* Nb2VCr (space group C2): vdW-DF2 density of states within about 0.4 eV of the Fermi energy 1.250 states/eV per atom, mixing enthalpy with respect to Immm V3Cr and Immm Nb3Cr 22.57 meV atom⁻¹
* Ga3N2P (space group I-4m2): DFT-PBEsol density of states within about 0.4 eV of the Fermi energy 0.075 states/eV per atom
* Ti2AlC MAX phase (space group P63/mmc): optB88-vdW density of states within about 0.4 eV of the Fermi energy 0.406 states/eV per atom
* FeCuSb2Te2 (space group Pmc21): DFT (LDA) (remark: not the ground state) density of states within about 0.4 eV of the Fermi energy 0.744 states/eV per atom, spin polarisation of the electronic states near the Fermi level -53.87 %, largest atomic spin magnetic moment 2.161 μ_B
* MgIn8 (space group I4/mmm), Zn substituting for Mg, 1 in 4: DFT-HSE06 (remark: doubtful) density of states within about 0.4 eV of the Fermi energy 0.417 states/eV per atom
* ZrIr2In (space group P4/mmm), neutral Zr vacancy, 32-atom cell: DFT-PBEsol density of states within about 0.4 eV of the Fermi energy 0.355 states/eV per atom
* Ca2PdAl3 (space group R-3m), aluminum-site gallium (Ga_Al), on 1 of 12 sublattice sites: BEEF-vdW density of states within about 0.4 eV of the Fermi energy 0.483 states/eV per atom
* Y6Pd3In23Sn (space group P2/m): DFT (LDA) density of states within about 0.4 eV of the Fermi energy 0.394 states/eV per atom
* CoPd2Ni (space group Cmmm), nickel-site zinc (Zn_Ni), on 1 of 8 sublattice sites: DFT-PBEsol density of states within about 0.4 eV of the Fermi energy 1.318 states/eV per atom, spin polarisation of the electronic states near the Fermi level -65.36 %, net magnetic moment of the simulation cell (spin only) 24.82 μ_B, largest atomic spin magnetic moment 1.949 μ_B
* MoN (space group P31c), Mg substituting for Mo (site 1 of 2), 1 in 24: AM05 density of states within about 0.4 eV of the Fermi energy 0.403 states/eV per atom
* W9NiSi6 (space group C2): DFT-HSE06 density of states within about 0.4 eV of the Fermi energy 0.334 states/eV per atom
* BaInP (space group Pnma): DFT-HSE06 density of states within about 0.4 eV of the Fermi energy 0.131 states/eV per atom
* V12NiSi3 (space group Pmmm), neutral vacant silicon site (Va_Si) (site 2 of 2), 32-atom supercell: DFT-r2SCAN density of states within about 0.4 eV of the Fermi energy 1.114 states/eV per atom
* YGa6Al (space group P4/mmm): DFT-r2SCAN density of states within about 0.4 eV of the Fermi energy 0.366 states/eV per atom
* Pt2Al3 (space group P-3m1), platinum-site yttrium (Y_Pt), on 1 of 12 sublattice sites: DFT-r2SCAN density of states within about 0.4 eV of the Fermi energy 0.190 states/eV per atom
* CaZrIr4Si4 (space group P4/mmm), Bi substituting for Si (site 2 of 2), 1 in 16: DFT-HSE06 density of states within about 0.4 eV of the Fermi energy 0.214 states/eV per atom